compound & system & theory & remark & adsorption energy per HCl relative to the bare film (negative if favorable) [eV] \\
\hline
t-HfO2 (001) slab in vacuum (P42/nmc, 6 cation layers) & indexed on a 3.6 × 3.6 × 5.2 Å cell, with 2 HCl taken up on each face per 25 Å² cell & r²SCAN+rVV10 & not checked against measurements; the bare film is only metastable & -1.527 \\